Calculated properties

[AM05] Sc3Ir2NiSn3 (space group P31m), neutral Sn-on-Ir antisite, 27-atom host supercell: density of electronic states g(E) within roughly 0.4 eV on either side of the Fermi level = 0.380 states/eV per atom
[OFR2] Sr5Al5Sn (space group P-6m2), Hg substituting for Al (3-fold site), 1 in 20: density of electronic states g(E) within roughly 0.4 eV on either side of the Fermi level = 0.404 states/eV per atom
[r2SCAN] Hf3Ti4N7 (space group R-3m), C atom occupying a N lattice site (site 1 of 4), 4.76% C substitution: density of electronic states g(E) within roughly 0.4 eV on either side of the Fermi level = 0.352 states/eV per atom
[HSE06] Fe3Co4NiB4 (space group Cm), Mn atom occupying a Fe lattice site (next to 4 B, 5 Co, 3 Fe and 3 Ni), site fraction 1/9: density of electronic states g(E) within roughly 0.4 eV on either side of the Fermi level = 0.226 states/eV per atom, spin polarization around the Fermi energy = 3.19 %, net μ_spin per cell = 47.83 μ_B, largest single-site spin moment (m_max) = 3.584 μ_B
[PBEsol] Hf2ZrC3 (space group C2/m), neutral Zr vacancy, 24-atom host supercell: density of electronic states g(E) within roughly 0.4 eV on either side of the Fermi level = 0.328 states/eV per atom
[PBEsol] SrRuNiSi2 (space group I-4m2): density of electronic states g(E) within roughly 0.4 eV on either side of the Fermi level = 0.449 states/eV per atom
[PBEsol] Ta3Si2 (space group P4/mbm), neutral Si vacancy, 30-atom host supercell: density of electronic states g(E) within roughly 0.4 eV on either side of the Fermi level = 0.459 states/eV per atom
[PBEsol] HfTi4C5 (space group I4/mmm), neutral C vacancy (next to 4 Hf and 2 Ti), 50-atom host supercell: density of electronic states g(E) within roughly 0.4 eV on either side of the Fermi level = 0.174 states/eV per atom
[PBEsol] TaNbRu4Rh2 (space group Pmm2), neutral Ru vacancy (site 4 of 4), 32-atom host supercell: density of electronic states g(E) within roughly 0.4 eV on either side of the Fermi level = 0.946 states/eV per atom
[r2SCAN] δ-Pd2Al3, vanadium atom occupying a Pd lattice site, site fraction 1/18: density of electronic states g(E) within roughly 0.4 eV on either side of the Fermi level = 0.256 states/eV per atom, spin polarization around the Fermi energy = 1.87 %, net μ_spin per cell = 3.475 μ_B, largest single-site spin moment (m_max) = 2.499 μ_B
[r²SCAN+SOC] AuIn2 (space group Fm-3m), Y atom occupying an In lattice site, site fraction 1/16: density of electronic states g(E) within roughly 0.4 eV on either side of the Fermi level = 0.336 states/eV per atom
[N12-SX] Ti4P3 (space group I-43d): density of electronic states g(E) within roughly 0.4 eV on either side of the Fermi level = 0.478 states/eV per atom
[HSE06+D3(BJ)] 4Hb-TaSe2 (space group P63/mmc), Pd substituting for Ta (site 2 of 2), 1 in 12: density of electronic states g(E) within roughly 0.4 eV on either side of the Fermi level = 0.464 states/eV per atom
[BEEF-vdW] La3Ru2Zn9 (space group C2/m): density of electronic states g(E) within roughly 0.4 eV on either side of the Fermi level = 0.656 states/eV per atom
[PBEsol+SOC] UWB4 (space group Cmmm), Sr substituting for U, 1 in 4: density of electronic states g(E) within roughly 0.4 eV on either side of the Fermi level = 0.658 states/eV per atom, largest single-site spin moment (m_max) = 0.599 μ_B, magnitude of the largest atomic orbital magnetic moment = 0.858 μ_B
[HISS] Ga2Al6N7P (space group P3m1), Zn atom occupying a Ga lattice site (next to 1 N), 12.5% Zn substitution: density of electronic states g(E) within roughly 0.4 eV on either side of the Fermi level = 0.020 states/eV per atom